r²SCAN gives NiAlSi in F-43m a shear modulus of 69.6 GPa, a Young's modulus of 181 GPa, a Poisson ratio of 0.30, a density of 4.59 g/cm³, a hydrostatic bulk modulus of 154 GPa and a universal anisotropy index of 0.13.
r²SCAN gives Pt3Ag2 in R-3m a shear modulus of 59.2 GPa, a Young's modulus of 161 GPa, a Poisson ratio of 0.36, a density of 16.8 g/cm³, a hydrostatic bulk modulus of 194 GPa and a universal anisotropy index of 1.8.
r²SCAN predicts that ThSe (thorium monoselenide) in Pm-3m has a shear modulus of 53.9 GPa, a Young's modulus of 137 GPa, a Poisson ratio of 0.27, a density of 10.5 g/cm³, a hydrostatic bulk modulus of 100 GPa and a universal anisotropy index of 0.60. When ThSe (Pm-3m) is measured, the bulk modulus is 149 GPa (8-coordinate, high-pressure phase). When ThSe (NaCl type, Fm-3m) is measured, the density is 10.2 g/cm³ (X-ray density, X-ray diffraction).
r²SCAN predicts that ZrW6Mo in P4/mmm has a shear modulus of 122 GPa, a Young's modulus of 319 GPa, a Poisson ratio of 0.31, a density of 16.3 g/cm³, a hydrostatic bulk modulus of 273 GPa and a universal anisotropy index of 0.09.
r²SCAN+U+rVV10 gives CoSeO3·H2O in P21/c a shear modulus of 21.4 GPa, a Young's modulus of 53.1 GPa, a Poisson ratio of 0.24, a density of 3.92 g/cm³, a hydrostatic bulk modulus of 27.1 GPa and a universal anisotropy index of 1.8.
r²SCAN gives Ta5W6Mo in Immm a shear modulus of 92.3 GPa, a Young's modulus of 248 GPa, a Poisson ratio of 0.34, a density of 17.5 g/cm³, a hydrostatic bulk modulus of 264 GPa and a universal anisotropy index of 0.13.
r²SCAN predicts that CuPN2 in I-42d has a shear modulus of 108 GPa, a Young's modulus of 278 GPa, a Poisson ratio of 0.29, a density of 5.32 g/cm³, a hydrostatic bulk modulus of 220 GPa and a universal anisotropy index of 0.36.
r²SCAN predicts that NiAu2Zn3 in P4/mmm has a shear modulus of 28.3 GPa, a Young's modulus of 79.7 GPa, a Poisson ratio of 0.41, a density of 12.6 g/cm³, a hydrostatic bulk modulus of 145 GPa and a universal anisotropy index of 6.8.
r²SCAN predicts that Ni2Pd in I4/mmm has a shear modulus of 81.0 GPa, a Young's modulus of 214 GPa, a Poisson ratio of 0.32, a density of 10.2 g/cm³, a hydrostatic bulk modulus of 201 GPa and a universal anisotropy index of 1.2.
r²SCAN+rVV10 predicts that C22H18CdN8O8 in P-1 has a shear modulus of 7.4 GPa, a Young's modulus of 19.9 GPa, a Poisson ratio of 0.33, a density of 1.93 g/cm³, a hydrostatic bulk modulus of 16.6 GPa and a universal anisotropy index of 6.0.
r²SCAN predicts that Y3ScPd12 in P4/mmm has a shear modulus of 58.5 GPa, a Young's modulus of 154 GPa, a Poisson ratio of 0.32, a density of 9.81 g/cm³, a hydrostatic bulk modulus of 142 GPa and a universal anisotropy index of 0.42.
r²SCAN+U+rVV10 gives RuVCl6 in P31m a shear modulus of 9.4 GPa, a Young's modulus of 24.1 GPa, a Poisson ratio of 0.28, a density of 3.26 g/cm³, a hydrostatic bulk modulus of 15.2 GPa and a universal anisotropy index of 5.3.